Simulation summary

When an O atom (bonded to 1 In and 2 Ga; 3.68 Å from the defect) at an O vacancy (charge +2; the missing O was bonded to 2 In, 1 Ga and 1 Zn; nearest metals In at 2.3 Å, Zn at 2.3 Å, In at 2.9 Å, Ga at 2.9 Å and Ga at 3.4 Å) in amorphous 2:3:1 indium-gallium-zinc oxide is calculated with LAK on r²SCAN geometries (remark: such values missed their lab check; a learned potential made the glass), the ¹⁷O quadrupolar coupling constant C_Q is 4.02 MHz.
When an O atom (bonded to 2 In and 1 Ga at 1.87 to 2.16 Å) in amorphous In-Ga oxide (In:Ga = 2:1) (defect-free, quenched sample 4) is calculated with r2SCAN (remark: such values missed their lab check; a learned potential made the glass), the ¹⁷O quadrupolar coupling constant C_Q is 2.11 MHz and the asymmetry η_Q of the quadrupole coupling tensor is 0.69.
When an O atom (bonded to 1 In and 2 Ga; 3.60 Å from the defect) at interstitial H (charge -1; as a hydroxyl; nearest metals Ga at 2.6 Å, In at 2.7 Å, Ga at 2.8 Å, Ga at 3.1 Å and Ga at 3.2 Å) in amorphous ternary oxide containing indium and gallium in a mole ratio of 1 to 5 is calculated with HSE06 on r²SCAN geometries (remark: such values missed their lab check; a learned potential made the glass; metals trap two of the electrons, and in HSE06 such forms are almost never as stable as charge +1; includes a lasting rearrangement of the glass), the ¹⁷O quadrupolar coupling constant C_Q is 4.79 MHz.
We ran HSE06 on r²SCAN geometries on an O atom (bonded to 1 Ga and 2 Zn; 3.94 Å from the defect) at an O vacancy holding two H (charge 0; as two H on metals; the missing O was bonded to 1 Ga and 3 Zn; nearest metals Ga at 1.8 Å, Zn at 2.1 Å, Zn at 2.2 Å, Zn at 3.1 Å and Zn at 3.2 Å) in amorphous ternary oxide containing gallium and zinc in a mole ratio of 1 to 2 (remark: such values missed their lab check; a learned potential made the glass; includes a lasting rearrangement of the glass) and found that its ¹⁷O quadrupolar coupling constant C_Q is 4.32 MHz.
When an O atom (bonded to 1 In, 1 Ga and 1 Zn; to 2 In, 1 Ga and 1 Zn without the defect; 2.86 Å from the defect) at an O vacancy (charge +2; the missing O was bonded to 2 In and 1 Ga; nearest metals In at 2.5 Å, Ga at 2.6 Å, In at 2.6 Å, In at 3.2 Å and In at 3.5 Å) in amorphous 4:1:1 indium-gallium-zinc oxide is calculated with LAK on r²SCAN geometries (remark: such values missed their lab check; a learned potential made the glass; the sign means little, as η is near 1), the ¹⁷O quadrupolar coupling constant C_Q is -4.02 MHz.
When an O atom (bonded to 2 Ga and 1 Zn at 1.80 to 1.98 Å) in amorphous ternary oxide containing gallium and zinc in a mole ratio of 1 to 1 (defect-free quenched configuration #4) is calculated with r2SCAN (remark: such values missed their lab check; a learned potential made the glass), the ¹⁷O quadrupolar coupling constant C_Q is 4.55 MHz and the asymmetry η_Q of the quadrupole coupling tensor is 0.46.
When an O atom (bonded to 1 In and 3 Zn; 3.96 Å from the defect) at interstitial H (charge +1; as a hydroxyl; nearest metals Zn at 2.4 Å, Zn at 2.4 Å, Zn at 2.6 Å, Zn at 2.6 Å and In at 2.7 Å) in amorphous In-Zn oxide (In:Zn = 1:5) is calculated with LAK on r²SCAN geometries (remark: such values missed their lab check; a learned potential made the glass; the sign means little, as η is near 1), the ¹⁷O quadrupolar coupling constant C_Q is -2.00 MHz.
When an O atom (bonded to 4 Zn; 3.47 Å from the defect) at an O vacancy (charge +2; the missing O was bonded to 4 Zn; nearest metals Zn at 1.8 Å, Zn at 1.9 Å, Zn at 2.0 Å, Zn at 2.1 Å and Zn at 3.0 Å) in amorphous ternary oxide containing indium and zinc in a mole ratio of 1 to 3 is calculated with r2SCAN (remark: such values missed their lab check; a learned potential made the glass), the ¹⁷O quadrupolar coupling constant C_Q is 2.75 MHz and the asymmetry η_Q of the quadrupole coupling tensor is 0.31.
We ran r2SCAN on an O atom (bonded to 2 In and 1 Ga at 1.92 to 2.14 Å) in amorphous In-Ga-Zn oxide (In:Ga:Zn = 3:2:1) (defect-free, quenched sample 4) (remark: such values missed their lab check; a learned potential made the glass) and found that its ¹⁷O quadrupolar coupling constant C_Q is 4.31 MHz and its asymmetry η_Q of the quadrupole coupling tensor is 0.79.
We ran LAK on r²SCAN geometries on an O atom (bonded to 1 Ga and 3 Zn; 3.88 Å from the defect) at interstitial H (charge -1; as H on metal; nearest metals Zn at 1.6 Å, Zn at 1.9 Å, In at 2.0 Å, Zn at 2.2 Å and In at 3.4 Å) in amorphous 5:1:6 indium-gallium-zinc oxide (remark: such values missed their lab check; a learned potential made the glass; usually not the lowest form at this charge) and found that its ¹⁷O quadrupolar coupling constant C_Q is -3.68 MHz.
We ran LAK on r²SCAN geometries on an O atom (bonded to 1 In, 1 Ga and 1 Zn; 3.03 Å from the defect) at interstitial H (charge -1; as a hydroxyl; nearest metals Zn at 2.4 Å, In at 2.7 Å, In at 2.8 Å, In at 2.8 Å and Ga at 3.4 Å) in amorphous In-Ga-Zn oxide (In:Ga:Zn = 4:2:3) (remark: such values missed their lab check; a learned potential made the glass; it may ionize in a larger cell; metals trap two of the electrons, and in HSE06 such forms are almost never as stable as charge +1; includes a lasting rearrangement of the glass) and found that its ¹⁷O quadrupolar coupling constant C_Q is 2.79 MHz.
We ran HSE06 on r²SCAN geometries on an O atom (bonded to 2 In and 2 Zn at 1.89 to 2.45 Å) in amorphous ternary oxide containing indium and zinc in a mole ratio of 5 to 1 (defect-free quenched configuration #6) (remark: such values missed their lab check; a learned potential made the glass) and found that its ¹⁷O quadrupolar coupling constant C_Q is 3.46 MHz.
We ran r2SCAN on an O atom (bonded to 2 In and 2 Zn at 2.06 to 2.13 Å) in amorphous ternary oxide containing indium and zinc in a mole ratio of 1 to 2 (defect-free quenched configuration #6) (remark: such values missed their lab check; a learned potential made the glass) and found that its ¹⁷O quadrupolar coupling constant C_Q is 1.75 MHz and its asymmetry η_Q of the quadrupole coupling tensor is 0.87.
We ran r2SCAN on an O atom (bonded to 1 In and 2 Ga at 1.83 to 2.18 Å) in amorphous In-Ga-Zn oxide (In:Ga:Zn = 2:1:2) (defect-free, quenched sample 5) (remark: such values missed their lab check; a learned potential made the glass) and found that its ¹⁷O quadrupolar coupling constant C_Q is 5.03 MHz and its asymmetry η_Q of the quadrupole coupling tensor is 0.56.
When an O atom (bonded to 2 Ga and 1 Zn; 2.44 Å from the defect) at an O vacancy (charge 0; the missing O was bonded to 3 Ga; nearest metals Ga at 1.6 Å, Ga at 2.5 Å, Zn at 2.6 Å, Ga at 2.6 Å and Ga at 3.3 Å) in amorphous 1:3:2 indium-gallium-zinc oxide is calculated with HSE06 on r²SCAN geometries (remark: such values missed their lab check; a learned potential made the glass), the ¹⁷O quadrupolar coupling constant C_Q is 5.10 MHz.
We ran HSE06 on r²SCAN geometries on an O atom (neighbours Ga at 1.80 Å (which has 4 O), Ga at 1.81 Å (4 O), Ga at 2.00 Å (4 O); 2.34 Å from the defect) at interstitial H (charge -1; as H on metal; nearest metals Ga at 1.6 Å, Zn at 1.8 Å, Ga at 2.8 Å, Ga at 2.9 Å and Ga at 3.0 Å) in amorphous 1:4:1 indium-gallium-zinc oxide (remark: such values missed their lab check; a learned potential made the glass; usually not the lowest form at this charge) and found that its ¹⁷O quadrupolar coupling constant C_Q is 5.98 MHz and its asymmetry η_Q of the quadrupole coupling tensor is 0.68.
We ran LAK on r²SCAN geometries on an O atom (of a hydroxyl; neighbours Ga at 1.99 Å (which has 5 O), Ga at 2.04 Å (5 O), Ga at 2.04 Å (5 O); H at 1.011 Å; 1.01 Å from the defect) at interstitial H (charge -1; as a hydroxyl; nearest metals Ga at 2.4 Å, Ga at 2.5 Å, Ga at 2.6 Å, Ga at 2.6 Å and Ga at 2.9 Å) in Ga2O3 with an amorphous structure (remark: such values missed their lab check; a learned potential made the glass; metals trap two of the electrons; includes a lasting rearrangement of the glass) and found that its ¹⁷O quadrupolar coupling constant C_Q is -4.03 MHz and its asymmetry η_Q of the quadrupole coupling tensor is 0.58.
When an O atom (bonded to 4 In; 3.31 Å from the defect) at an O vacancy holding two H (charge 0; as two H on metals; the missing O was bonded to 1 In and 2 Ga; nearest metals Ga at 2.0 Å, Ga at 2.2 Å, In at 2.7 Å, In at 3.4 Å and In at 3.6 Å) in amorphous 3:1:1 indium-gallium-zinc oxide is calculated with r2SCAN (remark: such values missed their lab check; a learned potential made the glass), the ¹⁷O quadrupolar coupling constant C_Q is 2.04 MHz and the asymmetry η_Q of the quadrupole coupling tensor is 0.67.
When an O atom (bonded to 4 Zn; 2.75 Å from the defect) at interstitial H (charge +1; as a hydroxyl; nearest metals Zn at 2.4 Å, Zn at 2.5 Å, Zn at 2.5 Å, In at 2.8 Å and Zn at 2.9 Å) in amorphous ternary oxide containing indium and zinc in a mole ratio of 2 to 1 is calculated with LAK on r²SCAN geometries (remark: such values missed their lab check; a learned potential made the glass), the ¹⁷O quadrupolar coupling constant C_Q is -1.29 MHz.
When an O atom (bonded to 1 Ga and 2 Zn at 1.82 to 1.93 Å) in amorphous In-Ga-Zn oxide (In:Ga:Zn = 1:3:6) (defect-free, quenched sample 6) is calculated with HSE06 on r²SCAN geometries (remark: such values missed their lab check; a learned potential made the glass), the ¹⁷O quadrupolar coupling constant C_Q is 5.00 MHz.
When an O atom (bonded to 1 In, 1 Ga and 1 Zn; 2.73 Å from the defect) at an O vacancy holding one H (charge -1; as H on metal; the missing O was bonded to 1 In, 1 Ga and 2 Zn; nearest metals Zn at 1.3 Å, Ga at 1.9 Å, Zn at 1.9 Å, In at 2.6 Å and Ga at 3.2 Å) in melt-quenched amorphous InGaZnO4 (quench rate 3 K/ps) is calculated with HSE06 on r²SCAN geometries (remark: such values missed their lab check; a learned potential made the glass; it may ionize in a larger cell; metals trap two of the electrons, and in HSE06 such forms are almost never as stable as charge +1; the sign means little, as η is near 1), the ¹⁷O quadrupolar coupling constant C_Q is 4.34 MHz.
We ran HSE06 on r²SCAN geometries on an O atom (bonded to 1 In and 2 Ga; 3.08 Å from the defect) at an O vacancy holding one H (charge +1; as H on metal; the missing O was bonded to 2 In and 2 Ga; nearest metals Ga at 1.9 Å, In at 2.1 Å, In at 2.3 Å, Ga at 2.5 Å and Ga at 3.7 Å) in amorphous ternary oxide containing indium and gallium in a mole ratio of 1 to 2 (remark: such values missed their lab check; a learned potential made the glass; the structure isn't a minimum in HSE06) and found that its ¹⁷O quadrupolar coupling constant C_Q is 3.99 MHz.
We ran HSE06 on r²SCAN geometries on an O atom (bonded to 1 In and 2 Ga at 1.83 to 2.11 Å) in amorphous ternary oxide containing indium and gallium in a mole ratio of 1 to 1 (defect-free quenched configuration #5) (remark: such values missed their lab check; a learned potential made the glass) and found that its ¹⁷O quadrupolar coupling constant C_Q is 5.20 MHz.
We ran r2SCAN on an O atom (bonded to 1 Ga and 3 Zn at 1.91 to 2.02 Å) in amorphous Ga-Zn oxide (Ga:Zn = 2:1) (defect-free, quenched sample 4) (remark: such values missed their lab check; a learned potential made the glass) and found that its ¹⁷O quadrupolar coupling constant C_Q is 2.46 MHz and its asymmetry η_Q of the quadrupole coupling tensor is 0.54.
We ran HSE06 on r²SCAN geometries on an O atom (bonded to 4 In at 2.10 to 2.55 Å) in amorphous 5:1:3 indium-gallium-zinc oxide (defect-free quenched configuration #5) (remark: such values missed their lab check; a learned potential made the glass) and found that its ¹⁷O quadrupolar coupling constant C_Q is 4.14 MHz.
We ran HSE06 on r²SCAN geometries on an O atom (bonded to 4 In; 2.55 Å from the defect) at interstitial H (charge -1; as H on metal; nearest metals In at 1.7 Å, In at 2.2 Å, In at 2.6 Å, In at 2.8 Å and In at 2.9 Å) in In2O3 with an amorphous structure (remark: such values missed their lab check; a learned potential made the glass; usually not the lowest form at this charge) and found that its ¹⁷O quadrupolar coupling constant C_Q is -1.73 MHz.
When an O atom (bonded to 2 In and 1 Ga at 1.99 to 2.08 Å) in amorphous 10:1:1 indium-gallium-zinc oxide (defect-free quenched configuration #7) is calculated with HSE06 on r²SCAN geometries (remark: such values missed their lab check; a learned potential made the glass), the ¹⁷O quadrupolar coupling constant C_Q is 3.06 MHz.
We ran HSE06 on r²SCAN geometries on an O atom (bonded to 4 In; 2.85 Å from the defect) at an O vacancy (charge 0; the missing O was bonded to 3 In and 1 Zn; nearest metals Zn at 1.6 Å, In at 2.0 Å, In at 2.0 Å, In at 2.9 Å and In at 3.1 Å) in amorphous ternary oxide containing indium and zinc in a mole ratio of 1 to 1 (remark: such values missed their lab check; a learned potential made the glass) and found that its ¹⁷O quadrupolar coupling constant C_Q is 1.79 MHz.
We ran LAK on r²SCAN geometries on an O atom (bonded to 2 In and 1 Ga; 3.40 Å from the defect) at two interstitial H from a split H2 (charge 0; as one H on metal and a hydroxyl; the metals nearest to either H are Zn at 1.6 Å, Zn at 1.9 Å, Ga at 2.3 Å, Zn at 2.5 Å and In at 2.7 Å) in amorphous 3:1:2 indium-gallium-zinc oxide (remark: such values missed their lab check; a learned potential made the glass; includes a lasting rearrangement of the glass) and found that its ¹⁷O quadrupolar coupling constant C_Q is 4.62 MHz.
We ran HSE06 on r²SCAN geometries on an O atom (bonded to 3 Ga; 1.63 Å from the defect) at an O vacancy with two H 2.7 and 4.2 Å away (charge +2; as one H on metal and a hydroxyl; the missing O was bonded to 3 Ga; the metals nearest to the vacant site are Ga at 2.0 Å, Ga at 2.1 Å, Ga at 2.4 Å, Ga at 2.8 Å and Ga at 3.4 Å) in amorphous ternary oxide containing gallium and zinc in a mole ratio of 5 to 1 (remark: such values missed their lab check; a learned potential made the glass) and found that its ¹⁷O quadrupolar coupling constant C_Q is 6.38 MHz.
When an O atom (bonded to 1 In and 2 Ga; to 1 In, 2 Ga and 1 Zn without the defect; 2.65 Å from the defect) at interstitial H (charge -1; as a hydroxyl; nearest metals Zn at 2.5 Å, Zn at 2.5 Å, Ga at 2.6 Å, Ga at 2.6 Å and Ga at 2.9 Å) in amorphous 1:2:1 indium-gallium-zinc oxide is calculated with r2SCAN (remark: such values missed their lab check; a learned potential made the glass; metals trap two of the electrons, and in HSE06 such forms are almost never as stable as charge +1; includes a lasting rearrangement of the glass), the ¹⁷O quadrupolar coupling constant C_Q is -5.07 MHz and the asymmetry η_Q of the quadrupole coupling tensor is 0.71.